Calculated properties

r²SCAN molecular dynamics predicts that the recoil ejection of HfF from the surface of amorphous HfO2 with 6.7 OH per nm², then with OH replaced by F at 5.0 per nm² (outward-normal kick to the whole HfF group incl. shared ligands, 5 Hf-O and 1 F-Hf bonds to the surface, Hf 4.36 Å below the highest atom, 1.19 nm² cell, 0 K, one trajectory, 26.71 eV recoil) (remark: may be off, as the trajectory didn't conserve energy well; a learned potential made the glass) has a ΔE_pot at 94.3 fs of 12.26 eV, a ΔE_pot at 112.3 fs of 12.81 eV, a ΔE_pot at 136.3 fs of 14.39 eV, a ΔE_pot at 157.3 fs of 14.40 eV, a ΔE_pot at 181.3 fs of 13.27 eV and a ΔE_pot at 211.3 fs of 15.76 eV. HSE06 on r²SCAN geometries gives a Zn atom (bonded to 5 O; 2.00 Å from the defect) at an O vacancy with one H 4.3 Å away (charge -1; as H on metal; the missing O was bonded to 2 In and 2 Zn; the metals nearest to the vacant site are In at 1.7 Å, Zn at 1.9 Å, Zn at 2.0 Å, Zn at 2.6 Å and Zn at 3.3 Å) in a-In–Ga–Zn–O with cation ratio In:Ga:Zn = 1:1:2 (remark: such values missed their lab check; a learned potential made the glass; it may ionize in a larger cell; metals trap two of the electrons, and in HSE06 such forms are almost never as stable as charge +1; includes a lasting rearrangement of the glass) a ⁶⁷Zn quadrupole coupling C_Q (eQV_zz/h) of -15.2 MHz. r²SCAN gives silicon segregated at the Ir(111)∥Ti(0001) coincidence interface (1.02 nm² of interface per solute atom, supercell with 16:13 surface cells, rotation angle 13.9°, in-plane strains in Ti of 2.7% and 2.7%) (remark: not checked against measurements; an idealized interface, with no sites tried inside the Ti; the interface's composition is only metastable; a lower structure may exist; the conductor would break within itself first) a surface segregation energy of the solute at the Ti fracture surface relative to a substitutional site in bulk Ir (negative = favorable) of 0.10 eV. rev-vdW-DF2 predicts that Zn adatom on the Rh(111) surface with an initial Zn areal density of 15.9 nm⁻² (in-plane cell area 1.57 nm²) has a Bader charge on the adsorbate (net) of 0.05 e, an adsorption-induced work function shift Δφ of -0.17 eV and a wavenumber of the stiffest harmonic adsorbate mode of 92 cm⁻¹. r²SCAN ΔSCF gives an O atom (bonded to 2 Hf at 2.08 Å and 2 Mo at 2.27 to 2.41 Å; 2.4 Å from the defect's centre; 1.9 Å into the monoclinic HfO2(010) from the electrode's outer plane) at an O vacancy (4.3 Å into the monoclinic HfO2(010) from the electrode's outer plane) in a stack of (010)-oriented monoclinic HfO2 between (110)-oriented molybdenum electrodes with an additional 5.6 oxygen atoms per square nanometre (remark: atoms' shifts narrowly missed their lab check; one small model of the interface; a lower structure may be missing) an O 1s CLS vs. the same atom with the defect absent of -0.02 eV. rev-vdW-DF2 predicts that surface-bound AlH(CH3)2 on aluminum-terminated Ni2Al3(10-11) (remark: this method missed its lab check) has a binding energy to the surface (negative if bound) of -1.83 eV and a formation energy relative to Al(s), CH4(g) and H2(g) of -0.04 eV. PBEsol ΔSCF on r²SCAN+rVV10 geometries gives a Ta atom (in C6H18N3Ta; bonded to 3 N, and to O of the surface) of the adsorbed product of the step O-Ta(NMe2)4* + H → O-Ta(NMe2)3* + HNMe2 (earlier: Ta(NMe2)5 binds at O-H and loses NMe2 as HNMe2) on silanol-terminated SiO2 (α-cristobalite, (101) face) with 4.9 single ≡Si–OH sites per nm² (adsorbed at a surface density of 0.61 × 10¹⁴ per cm²) (remark: its lab check passed, but had no case like this; its calibration, in a metal, may not carry over; the product may have lower forms; about the mean of a spin-split line; less sure for a transition metal in a compound) an EB(Ta 4f7/2) (adsorbate-free surface E_vac = 0, calibrated to one experimental line) of 29.36 eV. r²SCAN+rVV10 predicts that Al/V-codoped HfO2 in the antipolar Pbca phase, 9.38 cation% Al and 9.38 cation% V (zero pressure, one Hf26Al3V3O64 SQS) has a mean Al charge state from Bader partitioning, positive for electron loss of 2.60 e, a mean Hf charge state from Bader partitioning, positive for electron loss of 2.73 e, a mean V charge state from Bader partitioning, positive for electron loss of 2.32 e and a mean O charge state from Bader partitioning, positive for electron loss of -1.34 e. optB88-vdW//rev-vdW-DF2 gives CHCHCHCHCCHCH adsorbed on Al/Cu-terminated η2-CuAl(001) (axes b < c < a) (remark: the same calculation in rev-vdW-DF2 missed its lab check) a formation energy (reference species: CH4(g), H2(g)) of 7.84 eV. HSE06 on r²SCAN geometries predicts that an O atom (bonded to 3 Ga at 1.82 to 1.92 Å) in non-crystalline Ga2O3 (defect-free quenched configuration #7) (remark: such values missed their lab check; a learned potential made the glass) has a ¹⁷O quadrupole coupling C_Q (eQV_zz/h) of 5.58 MHz. HSE06 predicts that an H-containing Si vacancy near the interface of Si3N4 on (001) Si (Si side of interface 1, d = 3.8 Å) (remark: one site in one model; includes a wider rearrangement of the stack; the passivant doesn't stay bonded at the defect; not checked against measurements) has a H binding energy for a Fermi level at the top of the Si valence band, measured from interstitial H lying 8.5 Å into the Si (positive means bound) of 1.39 eV. harmonic transition-state theory on r²SCAN+rVV10//rev-vdW-DF2 predicts that the reaction cyclo[C(CH2CH3)(SiI2)CHCHCHCH]* → (EtCp)* + SiI2* on Co/Si-terminated CoSi2(110) (remark: the same calculation in rev-vdW-DF2 missed its lab check on barriers; an adsorbate has partly split) has a log10(k_rev/s⁻¹) at 300 °C, per site at unit coverages of 3.9. GGA-PBEsol predicts that chemical (antisite) disorder in MoSi2 in I4/mmm (LRO parameter η = 0.90 (η = 1 perfectly ordered, η = 0 random), spins initialized parallel) (remark: relaxed without spin) has a mean absolute local magnetic moment of 0.00 μB and a largest local magnetic moment magnitude of 0.00 μB. B3LYP-D4/C-PCM predicts that the transition state in the aqueous cleavage of the Si-H bond of Si(SiH3)3-H (a cluster model of silicon) by water (1 further explicit water, in pure water, direct path with no adduct; at this point: Si-O forms, Si-H breaks and 2 H transfers) has a silicon–hydrogen separation along the bond to the leaving group of 1.712 Å, a magnitude of the imaginary vibrational frequency of 562 cm⁻¹, a length of the forming Si–O bond of 1.750 Å and an angle between the forming bond and the leaving-group bond of 83 °. r²SCAN predicts that an O atom (bonded to 2 Ga and 2 Zn; 3.01 Å from the defect) at an O vacancy holding one H (charge -1; as H on metal; the missing O was bonded to 2 Ga and 1 Zn; nearest metals Ga at 1.5 Å, Ga at 1.6 Å, Zn at 2.0 Å, Ga at 3.5 Å and Zn at 3.5 Å) in a-In–Ga–Zn–O with cation ratio In:Ga:Zn = 1:3:2 (remark: not checked against measurements; a learned potential made the glass; metals trap two of the electrons, and in HSE06 such forms are almost never as stable as charge +1; without the cell's charged background, about 0.2 eV higher per unit of positive charge; with the core hole its sign may differ) has an initial-state chemical shift of the O 1s binding energy from its mean in the defect-free film of 0.07 eV and an initial-state O 1s core-level shift (CLS) from the same atom's binding energy in the pristine structure of -0.20 eV. HSE06 on r²SCAN geometries predicts that F-43m AlAs containing 6.8×10²⁰ cm⁻³ of Mg_Al defects (3.12% of Al sites) (periodic dopants in the neutral charge state, lattice vectors of the r2SCAN-relaxed undoped host, spin-orbit effects omitted) (remark: this method missed its lab check) has a m*h,opt of 0.551 mₑ and a ħω_p of 1.31 eV. LAK on r²SCAN geometries predicts that an O atom (bonded to 1 In and 2 Ga; 2.91 Å from the defect) at an O vacancy (charge +2; the missing O was bonded to 1 In and 2 Ga; nearest metals Ga at 2.1 Å, In at 2.3 Å, Ga at 3.1 Å, Ga at 3.5 Å and In at 3.6 Å) in amorphous In-Ga-O with In:Ga = 1:5 (remark: such values missed their lab check; a learned potential made the glass) has a ¹⁷O quadrupole coupling C_Q (eQV_zz/h) of 4.07 MHz. LC-ωPBE-D3(BJ)/SMD//B3LYP-D4 predicts that the SiHF(SiH3)2 + HOCl reaction yielding HCl + SiHF(SiH3)(OSiH3) in water (1 mol dm⁻³ in pure water, undissociated forms, no explicit solvent) (remark: checked against only a few measurements) has a free-energy change ΔG from reactants to products at 25 °C of -435.6 kJ/mol. HSE06-D3(BJ)//r²SCAN+rVV10 gives the reaction Ta-N-H* + Ti(NMe2)4 → Ta-N-Ti(NMe2)3* + HNMe2 (next cycle's ligand exchange; following N-H* + TaCl5 → N-TaCl4* + HCl and then N-TaCl4* + NH3 → N-TaCl3(NH2)* + HCl and then N-TaCl3(NH2)* + NH3 → N-TaCl2(NH2)2* + HCl and then N-TaCl2(NH2)2* + NH3 → N-TaCl(NH2)3* + HCl and then N-TaCl(NH2)3* + NH3 → N-Ta(NH2)4* + HCl; the grafted Ta is bonded to one NH of the surface) on β-Si3N4(0001) with 6.0 NH2 and 6.0 NH per nm² (1.50 nm² cell) a theoretical thin-slab band gap including surface states before the reaction of 4.10 eV, a pre-reaction HOMO level of the slab relative to E_vac of -4.96 eV and a lowest unoccupied energy level of the starting slab with respect to vacuum of -0.86 eV. LDA gives a bilayer of WSiGeN4 (N-Ge-N-W-N-Si-N from the bottom) on MoSi2N4 in AbBcBbA BaAcAaB stacking (site letters run upward, cations lowercase and anions uppercase, layers constrained to equal in-plane lattice constants) (remark: not checked against measurements) a valence-band maximum (VBM) vs. vacuum above the slab of -4.819 eV and a CBM energy referenced to the top-surface vacuum level of -3.393 eV. DD-r²SCAN gives the (Sc_Si + V_Si) complex in 4H-SiC (Si_h–Si_k site pair, M(q = -2) = 3 μ_B, M(q = -3) = 2 μ_B) (remark: the same atoms are lower as another defect; the spin is unsure; the pair isn't bound at some charges; such values missed their lab check) an E(q = -2, Req of q = -3) − E(q = -2, Req of q = -2) of 0.36 eV, a S (q = -2, from the q = -3 geometry) of 9.0, an energy of the effective phonon mode at charge -2, 1D configuration coordinate for the -2/-3 transition of 32 meV, an E(q = -3, Req of q = -2) − E(q = -3, Req of q = -3) of 0.42 eV, a S (q = -3, from the q = -2 geometry) of 11 and an energy of the effective phonon mode at charge -3, 1D configuration coordinate for the -2/-3 transition of 34 meV. GGA-PBEsol gives the band of the N-H stretch of weakly hydrogen-bonded NH bonded to Al and Hf (one mode per cell) at the reacting site after the step N-H* + Hf(NEtMe)4 → N-Hf(NEtMe)3* + HNEtMe on AlN(10-10), with one NH2 on each top Al and one H on each top N (0.9 nm² cell) (remark: the product may have lower forms) a harmonic vibrational frequency of 3295 cm⁻¹. LDA gives the polar Pca2₁ phase of Hf0.5Zr0.5O2 with 6.25 cat.% Sr and 12.5 cat.% Nb (no applied stress, one quasirandom Hf13Zr13Nb4Sr2O64 supercell, single-domain homogeneous reversal, Pbcm-mediated, O crossing from one side of the cation planes to the other) (remark: not checked against measurements) an energy barrier for polarization reversal of 121.6 meV per formula unit, an E_reversed − E_initial (dopants fixed in place) of -0.8 meV per formula unit and a Ps along c (ΔP/2) of 71.5 μC/cm². HSE06 on r²SCAN geometries gives S on P's site at the P core of the Lomer edge dislocation in GaP in F-43m (Burgers vector 1/2⟨110⟩, line along ⟨110⟩, glide plane (001), core structure: 5/7 ring, one defect per 15.4 Å of line) (remark: the same calculation in r2SCAN missed its lab check in Si; may be much too strong, as the cell's other dislocations add to the shear; includes the potential of a charged line, which depends on the cell; the crystal between the cell's cores is strongly sheared) an Eb to the dislocation (q = +1, Eb > 0 attractive) of 0.10 eV.